LAK on r2SCAN geometries predicts that a Zn atom (neighbours O at 1.90 and 1.92 Å; H at 1.60 Å; nearest metal Zn at 2.98 Å; 1.6 Å from the defect) at an O vacancy with one H 3.0 Å away (charge -1; as H on metal; the missing O was bonded to 1 In and 2 Zn; the metals nearest to the vacant site are In at 1.5 Å, Zn at 1.7 Å, Zn at 2.6 Å, Ga at 3.1 Å and Zn at 3.1 Å) in amorphous 1:1:4 indium-gallium-zinc oxide (remark: such values missed their lab check; a learned potential made the glass; metals trap two of the electrons, and in HSE06 such forms are almost never as stable as charge +1) has a ⁶⁷Zn quadrupolar coupling constant C_Q of 51.0 MHz and an electric-field-gradient (EFG) asymmetry η of 0.20. LAK on r2SCAN geometries predicts that a Zn atom (bonded to 5 O; to 4 O without the defect; 3.16 Å from the defect) at interstitial H (charge -1; as a hydroxyl; nearest metals Zn at 2.5 Å, In at 2.8 Å, Zn at 2.9 Å, Zn at 3.1 Å and In at 3.1 Å) in amorphous indium zinc oxide with an atomic In:Zn ratio of 1:2 (remark: such values missed their lab check; a learned potential made the glass; it may ionize in a larger cell; metals trap two of the electrons, and in HSE06 such forms are almost never as stable as charge +1) has a ⁶⁷Zn quadrupolar coupling constant C_Q of -30.0 MHz. LAK on r2SCAN geometries gives a Zn atom (bonded to 5 O; 3.95 Å from the defect) at an O vacancy holding one H (charge -1; as H on metal; the missing O was bonded to 1 In, 1 Ga and 2 Zn; nearest metals Ga at 1.5 Å, Zn at 1.9 Å, In at 2.0 Å, Zn at 2.7 Å and Zn at 2.8 Å) in amorphous 5:1:6 indium-gallium-zinc oxide (remark: such values missed their lab check; a learned potential made the glass; it may ionize in a larger cell; metals trap two of the electrons, and in HSE06 such forms are almost never as stable as charge +1) a ⁶⁷Zn quadrupolar coupling constant C_Q of 18.9 MHz. HSE06 on r2SCAN geometries predicts that a Zn atom (bonded to 4 O; 3.03 Å from the defect) at an O vacancy with one H 2.9 Å away (charge -1; as H on metal; the missing O was bonded to 2 In, 1 Ga and 1 Zn; the metals nearest to the vacant site are Ga at 1.6 Å, In at 1.9 Å, Zn at 2.3 Å, In at 2.3 Å and Zn at 3.0 Å) in amorphous 2:1:1 indium-gallium-zinc oxide (remark: such values missed their lab check; a learned potential made the glass; it may ionize in a larger cell; metals trap two of the electrons, and in HSE06 such forms are almost never as stable as charge +1) has a ⁶⁷Zn quadrupolar coupling constant C_Q of 22.4 MHz. r²SCAN predicts that a Zn atom (bonded to 3 O; 3.48 Å from the defect) at an O vacancy (charge +2; the missing O was bonded to 2 Ga and 1 Zn; nearest metals Ga at 2.1 Å, Zn at 2.6 Å, Zn at 3.0 Å, Ga at 3.3 Å and Zn at 3.4 Å) in amorphous Ga-Zn oxide (Ga:Zn = 1:5) (remark: such values missed their lab check; a learned potential made the glass; the sign means little, as η is near 1) has a ⁶⁷Zn quadrupolar coupling constant C_Q of 39.6 MHz and an electric-field-gradient (EFG) asymmetry η of 0.94. r²SCAN gives a Zn atom (bonded to 4 O; 3.22 Å from the defect) at an O vacancy (charge 0; the missing O was bonded to 2 Ga and 1 Zn; nearest metals Ga at 1.5 Å, Zn at 1.8 Å, In at 2.5 Å, Ga at 3.0 Å and Zn at 3.2 Å) in amorphous 2:3:1 indium-gallium-zinc oxide (remark: such values missed their lab check; a learned potential made the glass) a ⁶⁷Zn quadrupolar coupling constant C_Q of -29.4 MHz and an electric-field-gradient (EFG) asymmetry η of 0.68. LAK on r2SCAN geometries gives a Zn atom (bonded to 5 O; to 4 O without the defect; 2.56 Å from the defect) at interstitial H (charge -1; as a hydroxyl; nearest metals Zn at 2.5 Å, Zn at 2.6 Å, In at 2.8 Å, Ga at 2.9 Å and Zn at 3.1 Å) in amorphous InGaZnO4 of low density (5.24 g/cm³) (remark: such values missed their lab check; a learned potential made the glass; the structure isn't a minimum in HSE06; metals trap two of the electrons, and in HSE06 such forms are almost never as stable as charge +1) a ⁶⁷Zn quadrupolar coupling constant C_Q of 18.4 MHz. LAK on r2SCAN geometries gives a Zn atom (bonded to 4 O; 3.56 Å from the defect) at an O vacancy (charge +2; the missing O was bonded to 1 In and 2 Zn; nearest metals Zn at 2.0 Å, Zn at 2.1 Å, In at 2.2 Å, Zn at 3.4 Å and Zn at 3.6 Å) in amorphous indium zinc oxide with an atomic In:Zn ratio of 1:1 (remark: such values missed their lab check; a learned potential made the glass) a ⁶⁷Zn quadrupolar coupling constant C_Q of -27.5 MHz. LAK on r2SCAN geometries predicts that a Zn atom (bonded to 5 O; 2.81 Å from the defect) at an O vacancy holding two H (charge +2; as one H on metal and a hydroxyl; the missing O was bonded to 3 Ga; nearest metals Ga at 1.9 Å, Ga at 2.0 Å, Ga at 2.1 Å, Zn at 3.0 Å and Ga at 3.1 Å) in amorphous gallium zinc oxide with an atomic Ga:Zn ratio of 5:1 (remark: such values missed their lab check; a learned potential made the glass) has a ⁶⁷Zn quadrupolar coupling constant C_Q of -8.6 MHz. LAK on r2SCAN geometries gives a Zn atom (bonded to 3 O; to 4 O without the defect; 2.17 Å from the defect) at an O vacancy holding one H (charge +1; as H on metal; the missing O was bonded to 1 Ga and 3 Zn; nearest metals Zn at 1.8 Å, Zn at 1.8 Å, Zn at 2.2 Å, Ga at 2.7 Å and Zn at 3.3 Å) in amorphous 1:1:2 indium-gallium-zinc oxide (remark: such values missed their lab check; a learned potential made the glass) a ⁶⁷Zn quadrupolar coupling constant C_Q of 45.9 MHz. LAK on r2SCAN geometries predicts that a Zn atom (bonded to 3 O; to 4 O without the defect; 3.65 Å from the defect) at interstitial H (charge -1; as H on metal; nearest metals Ga at 1.5 Å, Zn at 2.2 Å, Ga at 2.7 Å, Ga at 3.2 Å and Zn at 3.7 Å) in amorphous gallium zinc oxide with an atomic Ga:Zn ratio of 2:1 (remark: such values missed their lab check; a learned potential made the glass; usually not the lowest form at this charge) has a ⁶⁷Zn quadrupolar coupling constant C_Q of 49.7 MHz. LAK on r2SCAN geometries gives a Zn atom (bonded to 4 O; 3.27 Å from the defect) at an O vacancy (charge 0; the missing O was bonded to 3 In and 1 Zn; nearest metals In at 1.9 Å, Zn at 2.3 Å, In at 2.4 Å, In at 2.5 Å and Zn at 2.8 Å) in amorphous 2:1:3 indium-gallium-zinc oxide (remark: such values missed their lab check; a learned potential made the glass; it may ionize in a larger cell; the sign means little, as η is near 1) a ⁶⁷Zn quadrupolar coupling constant C_Q of 25.0 MHz. HSE06 on r2SCAN geometries predicts that a Zn atom (neighbours O at 1.99, 2.01 and 2.06 Å; H at 1.56 Å; nearest metal Zn at 2.88 Å; 1.56 Å from the defect) at interstitial H (charge -1; as H on metal; nearest metals Zn at 1.6 Å, Zn at 2.4 Å, Zn at 2.4 Å, Zn at 2.7 Å and Zn at 3.2 Å) in amorphous indium zinc oxide with an atomic In:Zn ratio of 1:3 (remark: such values missed their lab check; a learned potential made the glass; usually not the lowest form at this charge; includes a lasting rearrangement of the glass) has a ⁶⁷Zn quadrupolar coupling constant C_Q of -27.8 MHz and an electric-field-gradient (EFG) asymmetry η of 0.68. r²SCAN predicts that a Zn atom (bonded to 5 O; 3.61 Å from the defect) at an O vacancy holding one H (charge +1; as H on metal; the missing O was bonded to 1 Ga and 3 Zn; nearest metals Zn at 1.8 Å, Zn at 1.9 Å, Zn at 2.8 Å, Ga at 3.0 Å and Zn at 3.2 Å) in amorphous gallium zinc oxide with an atomic Ga:Zn ratio of 1:2 (remark: such values missed their lab check; a learned potential made the glass; includes a lasting rearrangement of the glass) has a ⁶⁷Zn quadrupolar coupling constant C_Q of 14.7 MHz and an electric-field-gradient (EFG) asymmetry η of 0.36. r²SCAN gives a Zn atom (bonded to 5 O at 1.97 to 2.26 Å) in amorphous In-Ga-Zn oxide (In:Ga:Zn = 5:1:3) (defect-free, quenched sample 6) (remark: such values missed their lab check; a learned potential made the glass) a ⁶⁷Zn quadrupolar coupling constant C_Q of 22.4 MHz and an electric-field-gradient (EFG) asymmetry η of 0.29. LAK on r2SCAN geometries gives a Zn atom (with a share of the trapped electrons; neighbours O at 1.93, 2.00 and 2.05 Å; nearest metal Zn at 2.53 Å; 3.89 Å from the defect) at interstitial H (charge -1; as a hydroxyl; nearest metals Ga at 2.5 Å, In at 2.7 Å, In at 3.0 Å, Ga at 3.1 Å and Zn at 3.1 Å) in amorphous 1:2:1 indium-gallium-zinc oxide (remark: such values missed their lab check; a learned potential made the glass; it may ionize in a larger cell; metals trap two of the electrons, and in HSE06 such forms are almost never as stable as charge +1) a ⁶⁷Zn quadrupolar coupling constant C_Q of -14.3 MHz and an electric-field-gradient (EFG) asymmetry η of 0.82. r²SCAN predicts that a Zn atom (bonded to 4 O; 2.87 Å from the defect) at interstitial H (charge -1; as H on metal; nearest metals Zn at 1.7 Å, Ga at 1.9 Å, Ga at 2.8 Å, In at 2.8 Å and Zn at 2.9 Å) in amorphous 1:3:6 indium-gallium-zinc oxide (remark: such values missed their lab check; a learned potential made the glass; usually not the lowest form at this charge) has a ⁶⁷Zn quadrupolar coupling constant C_Q of -17.0 MHz and an electric-field-gradient (EFG) asymmetry η of 0.85. HSE06 on r2SCAN geometries predicts that a Zn atom (bonded to 5 O at 1.98 to 2.10 Å) in amorphous indium zinc oxide with an atomic In:Zn ratio of 5:1 (quenched, defect-free, sample ID 5) (remark: such values missed their lab check; a learned potential made the glass) has a ⁶⁷Zn quadrupolar coupling constant C_Q of 15.3 MHz. LAK on r2SCAN geometries predicts that a Zn atom (bonded to 4 O; 3.63 Å from the defect) at interstitial H (charge -1; as H on metal; nearest metals In at 1.8 Å, In at 1.9 Å, Zn at 2.9 Å, In at 3.0 Å and In at 3.2 Å) in amorphous indium zinc oxide with an atomic In:Zn ratio of 2:1 (remark: such values missed their lab check; a learned potential made the glass; usually not the lowest form at this charge) has a ⁶⁷Zn quadrupolar coupling constant C_Q of 20.0 MHz. HSE06 on r2SCAN geometries gives a Zn atom (neighbours O at 1.92, 1.93, 2.02 and 2.03 Å; nearest metal Zn at 2.74 Å; 2.27 Å from the defect) at interstitial H (charge +1; as a hydroxyl; nearest metals Zn at 2.3 Å, In at 2.4 Å, In at 2.6 Å, In at 2.7 Å and In at 3.5 Å) in amorphous 3:2:1 indium-gallium-zinc oxide (remark: such values missed their lab check; a learned potential made the glass) a ⁶⁷Zn quadrupolar coupling constant C_Q of -23.3 MHz and an electric-field-gradient (EFG) asymmetry η of 0.84. r²SCAN predicts that a Zn atom (bonded to 4 O; 3.62 Å from the defect) at an O vacancy holding one H (charge -1; as H on metal; the missing O was bonded to 1 In, 1 Ga and 1 Zn; nearest metals Ga at 1.8 Å, Zn at 1.9 Å, Zn at 2.5 Å, In at 2.7 Å and Ga at 3.6 Å) in amorphous 2:1:2 indium-gallium-zinc oxide (remark: such values missed their lab check; a learned potential made the glass; it may ionize in a larger cell; metals trap two of the electrons, and in HSE06 such forms are almost never as stable as charge +1) has a ⁶⁷Zn quadrupolar coupling constant C_Q of 19.6 MHz and an electric-field-gradient (EFG) asymmetry η of 0.63. LAK on r2SCAN geometries predicts that a Zn atom (bonded to 4 O; 3.37 Å from the defect) at an O vacancy holding one H (charge -1; as H on metal; the missing O was bonded to 2 In and 2 Zn; nearest metals Zn at 1.8 Å, Zn at 2.0 Å, In at 2.3 Å, In at 2.7 Å and Zn at 3.4 Å) in amorphous indium zinc oxide with an atomic In:Zn ratio of 1:5 (remark: such values missed their lab check; a learned potential made the glass; it may ionize in a larger cell; metals trap two of the electrons, and in HSE06 such forms are almost never as stable as charge +1) has a ⁶⁷Zn quadrupolar coupling constant C_Q of 14.4 MHz. r²SCAN gives a Zn atom (bonded to 4 O at 1.92 to 2.22 Å) (the lower in coupling of 2 such) in amorphous Ga-Zn oxide (Ga:Zn = 1:1) (defect-free, quenched sample 5) (remark: such values missed their lab check; a learned potential made the glass) a ⁶⁷Zn quadrupolar coupling constant C_Q of 27.6 MHz and an electric-field-gradient (EFG) asymmetry η of 0.29.